Simulation summary

Cs2HgThI6 (Fm-3m, #225)
functional: HSEsol
V/N: 55.0 A^3/atom

RaYMn2O5 (P4/mmm, #123)
functional: r2SCAN meta-GGA
formation energy: -2.77 eV per atom